Formula, System, Theory, Remark, Result
"substrate-free Hf0.5Zr0.5O2 film with a thickness of 8 cation layers, cut parallel to the (101) plane of the polar Pca21 crystal", "polar axis c, Hf and Zr in alternate planes, with 1 × (Cl⁻ added on the positive face and H⁺ added on the negative face) per 37 Å² cell", r²SCAN+rVV10, not checked against measurements, spacing between cation layers 1 and 2 (counted from the polarization's positive face) 1.633 Å; spacing between cation layers 2 and 3 (counted from the polarization's positive face) 1.885 Å; spacing between cation layers 3 and 4 (counted from the polarization's positive face) 1.758 Å; spacing between cation layers 4 and 5 (counted from the polarization's positive face) 1.863 Å; spacing between cation layers 5 and 6 (counted from the polarization's positive face) 1.776 Å; spacing between cation layers 6 and 7 (counted from the polarization's positive face) 1.909 Å
freestanding (110)-oriented tetragonal ZrO2 (P42/nmc) thin film with a thickness of 6 cation layers, "indexed on a 3.6 × 3.6 × 5.2 Å cell, with 1 × (O replaced by 2 F) on each face per 26 Å² cell", r²SCAN+rVV10, not checked against measurements; it may have no barrier to the lower form; only metastable, spacing between cation layers 1 and 2 (counted from the face with the higher vacuum level) 2.596 Å; spacing between cation layers 2 and 3 (counted from the face with the higher vacuum level) 2.542 Å; spacing between cation layers 3 and 4 (counted from the face with the higher vacuum level) 2.552 Å; spacing between cation layers 4 and 5 (counted from the face with the higher vacuum level) 2.540 Å; spacing between cation layers 5 and 6 (counted from the face with the higher vacuum level) 2.604 Å
a free-standing (011) film of 12 cation layers cut from polar orthorhombic (Pca21) HfO2, "polar axis c, bare", r²SCAN+rVV10, not checked against measurements; it may have no barrier to the lower form; only metastable, spacing between cation layers 1 and 2 (counted from the polarization's positive face) 1.672 Å; spacing between cation layers 2 and 3 (counted from the polarization's positive face) 1.963 Å; spacing between cation layers 3 and 4 (counted from the polarization's positive face) 1.517 Å; spacing between cation layers 4 and 5 (counted from the polarization's positive face) 1.916 Å; spacing between cation layers 5 and 6 (counted from the polarization's positive face) 1.747 Å; spacing between cation layers 6 and 7 (counted from the polarization's positive face) 1.824 Å